Simulation summary

r2SCAN meta-GGA run on barium osmium hydride (BaOsH9) [P63/mmc] finished: DOS at the Fermi level = 0.10 per eV per atom
r2SCAN meta-GGA run on strontium rhodium platinum arsenide (Sr2Rh3PtAs4) [P-4m2] finished: DOS at the Fermi level = 0.57 per eV per atom
r2SCAN meta-GGA run on palladium telluride (Pd3Te2) [Ibam] finished: DOS at the Fermi level = 0.59 per eV per atom
r²SCAN+rVV10 run on Ba3AuO [C2/m] finished: DOS at the Fermi level = 0.69 per eV per atom
r2SCAN meta-GGA run on BaNi3Zn2 intermetallic [P6/mmm] finished: DOS at the Fermi level = 0.38 per eV per atom
r2SCAN meta-GGA run on V5Fe6Al intermetallic [Immm] finished: DOS at the Fermi level = 0.90 per eV per atom
r2SCAN meta-GGA run on CrNiPt6 intermetallic [P4/mmm] finished: DOS at the Fermi level = 1.25 per eV per atom
r2SCAN meta-GGA run on BaLaMg2 intermetallic [Pmm2] finished: DOS at the Fermi level = 0.79 per eV per atom
r2SCAN meta-GGA run on copper manganese aluminum selenide (Cu2MnAlSe4) [I-4] finished: DOS at the Fermi level = 0.40 per eV per atom
r2SCAN meta-GGA run on Zr2Ni2SnSb [I-42d] finished: DOS at the Fermi level = 0.40 per eV per atom
r2SCAN meta-GGA run on zirconium zinc silicide (ZrZnSi) [Pnma] finished: DOS at the Fermi level = 0.15 per eV per atom
r2SCAN meta-GGA run on scandium hafnium nitride (Sc3Hf4N8) [C2/m] finished: DOS at the Fermi level = 0.11 per eV per atom
r2SCAN meta-GGA run on calcium zinc antimonide (Ca5Zn2Sb) [I4/mcm] finished: DOS at the Fermi level = 0.66 per eV per atom
r2SCAN meta-GGA run on SrRhAl9 intermetallic [P63/mmc] finished: DOS at the Fermi level = 0.36 per eV per atom
r2SCAN meta-GGA run on Ba3Rh7P2 [R-3m] finished: DOS at the Fermi level = 0.61 per eV per atom
r2SCAN meta-GGA run on MnP-type iron monoarsenide [Pnma] finished: DOS at the Fermi level = 0.075 per eV per atom